{"formula": "Ti₂Cu₃Al(100) surface", "sg": "Cmmm", "case": "6.2 Å thick layer", "xc": "BEEF-vdW", "near-Fermi-level density of states (DOS, window half-width ≈ 0.2 eV) [states/eV per atom]": 0.883, "spin polarization near the Fermi level [%]": 22.99, "largest local spin magnetic moment μ_spin [Bohr magnetons]": 0.812}
{"formula": "HfAuAg", "sg": "P4/mmm", "xc": "r²SCAN", "near-Fermi-level density of states (DOS, window half-width ≈ 0.2 eV) [states/eV per atom]": 0.467}
{"formula": "CdSb₂(0001) surface", "sg": "P-3m1", "case": "16.4 Å thick layer", "xc": "r²SCAN", "near-Fermi-level density of states (DOS, window half-width ≈ 0.2 eV) [states/eV per atom]": 0.540}
{"formula": "ordered ZrNi₂In₀.₅Ga₀.₅(10-10) surface", "sg": "P-3m1", "case": "7.2 Å thick layer", "xc": "HSE06", "near-Fermi-level density of states (DOS, window half-width ≈ 0.2 eV) [states/eV per atom]": 0.463}
{"formula": "CuGe2As3", "sg": "Imm2", "case": "(010) surface, 11.8 Å film", "xc": "HSE06", "near-Fermi-level density of states (DOS, window half-width ≈ 0.2 eV) [states/eV per atom]": 0.131}
{"formula": "FeCoPdNi(110) surface", "sg": "P4mm", "case": "5.4 Å thick layer", "xc": "r²SCAN", "near-Fermi-level density of states (DOS, window half-width ≈ 0.2 eV) [states/eV per atom]": 0.757, "spin polarization near the Fermi level [%]": -62.55, "largest local spin magnetic moment μ_spin [Bohr magnetons]": 3.256}
{"formula": "HfTe4", "sg": "P4/mcc", "xc": "WC", "near-Fermi-level density of states (DOS, window half-width ≈ 0.2 eV) [states/eV per atom]": 0.237}
{"formula": "LaYSeS(11-20) surface", "sg": "R3m", "case": "16.1 Å thick layer", "xc": "LDA", "near-Fermi-level density of states (DOS, window half-width ≈ 0.2 eV) [states/eV per atom]": 0.577}
{"formula": "ZrPd2In", "sg": "Fm-3m", "case": "(110) surface, 9.2 Å film", "xc": "r²SCAN", "near-Fermi-level density of states (DOS, window half-width ≈ 0.2 eV) [states/eV per atom]": 0.654}
{"formula": "Sr2Au2Al", "sg": "Fdd2", "xc": "PBEsol", "near-Fermi-level density of states (DOS, window half-width ≈ 0.2 eV) [states/eV per atom]": 0.657, "modulus of rigidity (Hill average) [GPa]": 16.42, "Hill-averaged Young's modulus [GPa]": 44.32, "Poisson's ratio (Voigt–Reuss–Hill average)": 0.349, "vL (polycrystal) [km/s]": 3.045, "polycrystalline transverse sound velocity [km/s]": 1.464}
{"formula": "SrPdZnGe2", "sg": "I-4m2", "case": "(100) surface, 6.4 Å film", "xc": "r2SCAN+SOC", "remark": "doubtful", "near-Fermi-level density of states (DOS, window half-width ≈ 0.2 eV) [states/eV per atom]": 0.452}
{"formula": "Pt₅P₂(001) surface", "sg": "C2/c", "case": "3.7 Å thick layer", "xc": "r2SCAN+SOC", "remark": "doubtful", "near-Fermi-level density of states (DOS, window half-width ≈ 0.2 eV) [states/eV per atom]": 0.530}
{"formula": "RhGa4", "sg": "P-421c", "case": "(001) surface, 13.0 Å film", "xc": "optB86b-vdW", "near-Fermi-level density of states (DOS, window half-width ≈ 0.2 eV) [states/eV per atom]": 0.304}
{"formula": "MgY₄Zn₂Al", "sg": "R-3m", "xc": "r²SCAN", "near-Fermi-level density of states (DOS, window half-width ≈ 0.2 eV) [states/eV per atom]": 0.853}
{"formula": "TiIrAu", "case": "(100) slab, thickness ≈ 13 Å, indices referred to the ordered cell, Ag substituted for the outermost Au", "xc": "r²SCAN", "near-Fermi-level density of states (DOS, window half-width ≈ 0.2 eV) [states/eV per atom]": 0.621}
{"formula": "LaAuZn2In", "sg": "I-4m2", "case": "(100) surface, 8.7 Å film", "xc": "TASK", "remark": "doubtful", "near-Fermi-level density of states (DOS, window half-width ≈ 0.2 eV) [states/eV per atom]": 0.412}
{"formula": "CoAg", "sg": "P3m1", "xc": "rev-vdW-DF2", "near-Fermi-level density of states (DOS, window half-width ≈ 0.2 eV) [states/eV per atom]": 0.622, "mean Fermi velocity ⟨vF⟩ [10⁵ m/s]": 4.495, "spin polarization near the Fermi level [%]": -51.45, "largest local spin magnetic moment μ_spin [Bohr magnetons]": 1.729}
{"formula": "YScGa(100) surface", "sg": "P4/nmm", "case": "6.4 Å thick layer", "xc": "HSEsol", "near-Fermi-level density of states (DOS, window half-width ≈ 0.2 eV) [states/eV per atom]": 0.758}
{"formula": "MgY₂Ga₂(100) surface", "sg": "P4/mbm", "case": "11.0 Å thick layer", "xc": "HSE06", "near-Fermi-level density of states (DOS, window half-width ≈ 0.2 eV) [states/eV per atom]": 0.552}
{"formula": "MnFeAl4", "sg": "P4/mmm", "case": "(101) surface, 5.6 Å film", "xc": "r²SCAN", "near-Fermi-level density of states (DOS, window half-width ≈ 0.2 eV) [states/eV per atom]": 0.612, "spin polarization near the Fermi level [%]": -32.10, "largest local spin magnetic moment μ_spin [Bohr magnetons]": 3.283}
{"formula": "NbPd2", "sg": "Immm", "case": "(010) surface, 5.9 Å film", "xc": "TASK", "near-Fermi-level density of states (DOS, window half-width ≈ 0.2 eV) [states/eV per atom]": 0.970}
{"formula": "Mn₅Al(100) surface", "sg": "Cmmm", "case": "3.9 Å thick layer", "xc": "HSEsol", "near-Fermi-level density of states (DOS, window half-width ≈ 0.2 eV) [states/eV per atom]": 0.404, "spin polarization near the Fermi level [%]": -32.03, "largest local spin magnetic moment μ_spin [Bohr magnetons]": 3.813}
{"formula": "U₂AsN₂(11-20) surface", "sg": "P-3m1", "case": "7.6 Å thick layer", "xc": "PBEsol", "near-Fermi-level density of states (DOS, window half-width ≈ 0.2 eV) [states/eV per atom]": 1.819, "spin polarization near the Fermi level [%]": 75.33, "largest local spin magnetic moment μ_spin [Bohr magnetons]": 1.085}
{"formula": "Mn₃Ge(10-11) surface", "sg": "P6₃/mmc", "case": "15.0 Å thick layer", "xc": "HSE06", "near-Fermi-level density of states (DOS, window half-width ≈ 0.2 eV) [states/eV per atom]": 0.373, "spin polarization near the Fermi level [%]": -16.39, "largest local spin magnetic moment μ_spin [Bohr magnetons]": 3.850}
{"formula": "Pt₅Cu(110) surface", "sg": "C2/m", "case": "10.7 Å thick layer", "xc": "PBEsol", "near-Fermi-level density of states (DOS, window half-width ≈ 0.2 eV) [states/eV per atom]": 1.326}
{"formula": "CaAuAs(11-20) surface", "sg": "P-6m2", "case": "19.5 Å thick layer", "xc": "BEEF-vdW", "near-Fermi-level density of states (DOS, window half-width ≈ 0.2 eV) [states/eV per atom]": 0.249}
{"formula": "TiPt₂Cu(110) surface", "sg": "P4/mmm", "case": "6.8 Å thick layer", "xc": "r2SCAN+SOC", "near-Fermi-level density of states (DOS, window half-width ≈ 0.2 eV) [states/eV per atom]": 0.398}
{"formula": "Zr₃PtN(110) surface", "sg": "Cmcm", "case": "12.8 Å thick layer", "xc": "PBEsol", "near-Fermi-level density of states (DOS, window half-width ≈ 0.2 eV) [states/eV per atom]": 0.672}
{"formula": "Co2AlSi", "case": "(110) film, about 8 Å thick (on the ordered crystal's own axes), with Ga for the outermost Al", "xc": "PBEsol", "near-Fermi-level density of states (DOS, window half-width ≈ 0.2 eV) [states/eV per atom]": 0.690, "spin polarization near the Fermi level [%]": -30.39, "largest local spin magnetic moment μ_spin [Bohr magnetons]": 0.498}
{"formula": "La3RhAl3Sn2", "sg": "P-62m", "case": "(10-10) surface, 12.9 Å film", "xc": "HSE06", "near-Fermi-level density of states (DOS, window half-width ≈ 0.2 eV) [states/eV per atom]": 0.435}
{"formula": "Y₂CuAs₂", "case": "(11-20) slab, thickness ≈ 8 Å, indices referred to the ordered cell, Ag substituted for the outermost Cu", "xc": "N12", "near-Fermi-level density of states (DOS, window half-width ≈ 0.2 eV) [states/eV per atom]": 0.494}
{"formula": "Zr2VS4Te2", "sg": "Cm", "case": "sheet, 2 layers", "xc": "HSE06+D3(BJ)", "near-Fermi-level density of states (DOS, window half-width ≈ 0.2 eV) [states/eV per atom]": 0.141, "spin polarization near the Fermi level [%]": 34.47, "largest local spin magnetic moment μ_spin [Bohr magnetons]": 1.741}